Calculated properties

compound & symmetry & method & result \\
\hline
GaNi12Sn11Zr2 & P-6m2, No. 187 & PBE & total magnetic moment per atom 0.0 Bohr magnetons per atom \\
FeNi2Pd & R3m, No. 160 & AM05 & near-Fermi-level density of states (DOS, window half-width ≈ 0.2 eV) 1.265 states/eV per atom; average Fermi velocity 2.548 10⁵ m/s; spin polarization near EF -70.88 %; largest on-site spin moment 2.783 Bohr magnetons \\